Tl2NiCoCl6 (P2_1/c) by r2SCAN+U+rVV10 => net magnetic moment μ 0.0 μB per atom